Calculated properties

HSE06 on r2SCAN geometries run on In-Zn-O in the amorphous phase (In:Zn at. ratio 1:2), O atom (bonded to 4 Zn; 2.78 Å from the defect) at interstitial H (charge -1; as H on metal; nearest metals Zn at 1.6 Å, In at 1.9 Å, Zn at 2.1 Å, Zn at 2.6 Å and Zn at 3.2 Å) (remark: such values missed their lab check; a learned potential made the glass; usually not the lowest form at this charge) finished: electric quadrupole coupling constant C_Q of the O-17 nucleus = 1.94 MHz
DFT-r2SCAN run on In-Zn-O in the amorphous phase (In:Zn at. ratio 1:5), Zn atom (bonded to 4 O; 3.38 Å from the defect) at an O vacancy holding two H (charge 0; as two H on metals; the missing O was bonded to 2 In and 2 Zn; nearest metals Zn at 2.1 Å, Zn at 2.1 Å, In at 2.2 Å, In at 2.8 Å and Zn at 3.2 Å) (remark: such values missed their lab check; a learned potential made the glass) finished: ⁶⁷Zn C_Q = -18.3 MHz, η_Q = 0.65
r2SCAN with HSE06 band edges run on hafnium(IV) silicate (HfSiO4) in No. 141, Mn interstitial defect (remark: a lower state may be missing) finished: 0–0 transition energy for hole capture starting from charge state +1 = 4.15 eV, Franck–Condon relaxation energy on hole trapping by the +1 charge state = 0.97 eV, average phonon energy for hole capture in charge state +1 = 69 meV, S (Huang–Rhys, lower bound) for h⁺ capture at q = +1 = 14.0, classical hole capture barrier from the configuration coordinate diagram (initial charge +1) = 2.60 eV, free-to-bound emission linewidth at room temperature (hole capture in charge state +1) = 0.66 eV
ωB97X-D3(BJ) run on gas-phase protolysis Pt(MeCp)(CH3)2(OH) + H2O → Pt(MeCp)(CH3)(OH)2 + CH4 finished: r(Pt–O) for the bond formed in the first product = 1.98 Å, Pt-O Mayer BO (bond formed, product 1) = 0.81, q_Pt (Hirshfeld, product 1) = 0.59 e, r_H–C (new bond in product 2) = 1.10 Å, H–C Mayer bond order in the second product (new bond) = 1.00
r2SCAN with HSE06 band edges run on ordered Mg0.125Zn0.875Se in No. 216, substitutional Rh impurity at the Zn site, ordered compound, not a random alloy, Wyckoff site 4b, 4 × Se at d_avg = 2.47 Å finished: ZPL of the conduction-band-to-defect transition (initial charge state +1) = 1.94 eV, Franck-Condon shift d_FC for capture of an electron by a center of charge +1 = 0.20 eV, mean energy of the phonons coupled to electron capture by a center of charge +1 = 25 meV, lower bound to the Huang-Rhys S factor for electron capture at a centre in charge state +1 = 8.0, classical activation energy for non-radiative electron capture by a centre of charge +1 = 3.89 eV, FWHM at room temperature of the luminescence from electron capture by a centre of charge +1 = 0.25 eV
r2SCAN+rVV10 run on bare Al(111), O atom (in C6O5W; bonded to C; one of 5 alike) of reacted W(CO)6 (split into C6O5W (on Al) and O (on Al)), coverage 0.91 per nm² (remark: other products may be lower) finished: bond length d(O-C) = 1.15 Å, height relative to the topmost heavy atom of the surface before adsorption = 3.4 Å
DFT-r2SCAN run on ruthenium on Al sites in the Al3Sc(111) / N-terminated TiN(111) coincidence interface, solute coverage 1 atom per 0.87 nm², 1:4 coincidence cell, 0° rotation, TiN strained -3.4% and -3.4% (remark: not checked against measurements; an idealized interface, with no sites tried inside the TiN) finished: minimum segregation energy over all sites, relative to a substitutional site in bulk Al3Sc (negative if bound) = -0.13 eV
r2SCAN+rVV10 run on InP (110) surface, bare before adsorption, with 2.7 × 10¹⁴ F atoms/cm² adsorbed, 1.47 nm² surface cell (remark: a rebuilt layer, which a real surface needn't reach) finished: Bader charge before modification (mean), lifted surface In bonded to 2 added F = 0.87 e, mean net Bader charge after modification, lifted surface In atoms bonded to 2 added F atoms = 1.47 e, average length of the intact In–P back bonds before surface modification (lifted surface In bonded to 2 added F) = 2.509 Å, ⟨d(In–P)⟩ after modification (unbroken back bonds, lifted surface In bound to 2 added F) = 2.578 Å
DFT-r2SCAN run on cadmium monosulfide (CdS) in No. 216, under uniaxial tension along [110], all other stress components relaxed finished: [001] lateral strain at a longitudinal tensile strain of 1% = -0.8 %, [001] lateral strain at a longitudinal tensile strain of 2.5% = -2.0 %, [001] lateral strain at a longitudinal tensile strain of 5% = -4.3 %, [001] lateral strain at a longitudinal tensile strain of 7.5% = -6.7 %, [001] lateral strain at a longitudinal tensile strain of 10% = -9.4 %, [001] lateral strain at a longitudinal tensile strain of 12.5% = -12.2 %
PBEsol ΔSCF on r2SCAN+rVV10 geometries run on hydroxylated m-HfO2(-111) with 2.3 terminal OH, 2.3 bridging OH and 2.3 H2O per nm², surface Hf atom (bonded to 8 O; 2.2 Å below the adsorbate-free surface's top heavy atom) beside reacted XeF2 (split into Xe (with no bond to the surface) and 2 × F (on Hf)), at a coverage of 0.76/nm² (remark: its lab check passed, but had no case like this; other products may be lower; less sure for a transition metal in a compound) finished: hafnium 4f7/2 core-electron binding energy shift (ΔCEBE) from the same level in the substrate = 0.09 eV
r2SCAN on HSE06 geometries run on zirconium(IV) silicate (ZrSiO4) in No. 141, substitutional Al impurity at the Si site, charge +1, spin 1, about C2 symmetry, nucleus: O with 1 Al at 1.79 Å and 2 Zr at 2.23 to 2.38 Å, with the most spin, mean of 2 alike (remark: a lower, rearranged state exists; in a test radical the isotropic part was over 25% off the all-electron value) finished: isotropic part of the ¹⁷O hyperfine tensor = -41.3 MHz, ¹⁷O dipolar hyperfine coupling T (A∥ = a_iso + 2T) = -51.5 MHz
rev-vdW-DF2 run on the reaction RuCl2(CO)3* → RuCl(CO)3* + Cl* on Ru/Si-terminated CsCl-type RuSi(110) precovered with 5.1 Cl per nm², 0.97 nm² cell (remark: this method missed its lab check on clean surfaces' barriers; the surface itself rearranges; the layer rearranges into a higher form than its reference, and a lower one may exist) finished: apparent activation energy relative to the gas-phase reactant = -1.79 eV, ΔE_a,app (covered − clean), with gas-phase reference states = 1.09 eV
RPBE run on an O vacancy near the interface of nitrided SiO2 on the polar faces of 4H-SiC, 0.4 Å into the amorphous SiO2 from interface 1, the Si face, (0001), of 4H-SiC against nitrided SiO2, total charge 0, reaction: Si-Si + NH3 → Si-NH2 + H-Si (remark: one path at one site in one model; an end point may not be fully relaxed; may include a change elsewhere in the stack; not checked against measurements) finished: E_TS − E(site⁰) − E(NH3, gas) = 1.44 eV, FS energy referenced to the separated reactants, neutral site and gas-phase NH3 = 0.35 eV
TASK on r2SCAN+rVV10 geometries run on γ-InSe (R3m) with As on 3.12% of the Se sites (5.3×10²⁰ cm⁻³), bulk layered crystal, periodic array of neutral dopants, site beside 3 In (in its layer's lower half, along z), at the undoped r2SCAN+rVV10 lattice, site symmetry 3m, no spin-orbit coupling (remark: the same calculation in HSE06 missed its lab check; another form is close in energy, and other methods may prefer it) finished: computed host band gap change from the same number of free holes alone (jellium countercharge, no dopant atoms) = 0.018 eV, optical gap widening in a charged cell of the undoped host with as many holes and a uniform negative background = 0.624 eV, hole optical effective mass (undoped host, same hole concentration, jellium background) = 0.581 m0, unscreened ħω_p (undoped host, same hole concentration in jellium) = 1.12 eV
harmonic transition-state theory on RPBE//rev-vdW-DF2 run on reaction Pt(CH3)2(Cp)* → Pt(CH3)2* + (Cp)* on Si-terminated PtSi(011) (axes b < a < c) (remark: the barrier may be too low, as DFT didn't follow the whole path) finished: log10 of the forward rate coefficient in s⁻¹ at 200 °C = 10.4, log10 of the forward rate coefficient in s⁻¹ at 300 °C = 10.9, log10 of the forward rate coefficient in s⁻¹ at 400 °C = 11.2
TASK on r2SCAN geometries run on Zn2SnO4 (P4122) with Sb on 6.25% of the Zn sites (1.5×10²¹ cm⁻³), periodic array of neutral dopants, site beside 4 O, at the undoped r2SCAN lattice, site symmetry 2, no spin-orbit coupling (remark: the same calculation in HSE06 missed its lab check) finished: computed E_g(doped) − E_g(undoped), taken between host-like band edges = 0.451 eV
PBEsol on r2SCAN geometries run on Nb2N in P-31m, interstitial Os (remark: not checked against measurements) finished: E_sol(Os) vs. bulk Os = 5.46 eV
ωB97X-D3(BJ) run on gas-phase ligand-exchange reaction RhHCl2 + AlH3 → RhH2Cl + AlH2Cl finished: r(Rh–H) for the bond formed in the first product = 1.50 Å, Rh-H Mayer BO (bond formed, product 1) = 0.96, q_Rh (Hirshfeld, product 1) = 0.34 e, r_Al–Cl (new bond in product 2) = 2.10 Å, Al–Cl Mayer bond order in the second product (new bond) = 1.18, Hirshfeld charge of the aluminum atom in the second product = 0.52 e
r2SCAN with semicore states run on amorphous InGaZnO_x (In/Ga/Zn molar ratio 3/1/1), Ga atom (bonded to 5 O at 1.89 to 2.07 Å), quenched structure 7, no defects (remark: such values missed their lab check; a learned potential made the glass) finished: ⁷¹Ga quadrupole coupling constant (C_Q) = -16.4 MHz
HSE06 on r2SCAN geometries run on amorphous InGaZnO_x (In/Ga/Zn molar ratio 5/1/6), O atom (bonded to 3 In and 1 Zn; 2.59 Å from the defect) at interstitial H (charge +1; as a hydroxyl; nearest metals Zn at 2.4 Å, Zn at 2.4 Å, In at 2.6 Å, Ga at 2.7 Å and In at 2.9 Å) (remark: such values missed their lab check; a learned potential made the glass) finished: electric quadrupole coupling constant C_Q of the O-17 nucleus = 2.17 MHz
DFT-HSE06 run on hydrogen interstitial (H_i) in amorphous In-Sn oxide with In:Sn = 5:1, simulation cell of 155 atoms, sample ID 4, Fermi level at the conduction band bottom, energies vs. ½H2 (remark: a learned potential made the glass; the activation energy is too high, to judge by measurements on In-Ga-Zn oxides) finished: formation plus migration energy for long-range diffusion, from the lowest-energy site, charge state +1 = -0.37 eV
DFT-HSE06 run on gallium mononitride (GaN), Li–vacancy defect pair (Li_Ga–V_N), charge 0, spin 1/2, about Cs symmetry, nucleus: N with 4 Ga at 1.91 to 1.98 Å, 1.91 Å from the atom with the most spin, mean of 2 alike (remark: this charge is never the stable one) finished: principal component of A(¹⁴N) with the smallest absolute value = 5.38 MHz, intermediate-magnitude principal value of the ¹⁴N hyperfine tensor = 5.39 MHz, A(¹⁴N) principal value (largest in magnitude) = 11.5 MHz, core-polarization correction to the ¹⁴N Fermi-contact hyperfine coupling = -1.88 MHz
harmonic transition-state theory on RPBE//rev-vdW-DF2 run on reaction Hf(CH3O)(MeCp)2(CH2)* → Hf(CH3O)(MeCp)2* + CH2* on Si-terminated HfSi(210) (axes b < c < a) finished: log10 of the forward rate coefficient in s⁻¹ at 200 °C = 2.0, log10 of the forward rate coefficient in s⁻¹ at 300 °C = 4.0, log10 of the forward rate coefficient in s⁻¹ at 400 °C = 5.4, log10 of the site-normalized backward rate constant in s⁻¹ at unit coverages, 300 °C = 2.9
DFT-PBEsol run on CoSn in No. 191, CoSn structure, sheared on the (0001) plane in the [-12-10] direction, all other stresses zero (remark: not checked against measurements) finished: γ_eng at τ_peak = 28 %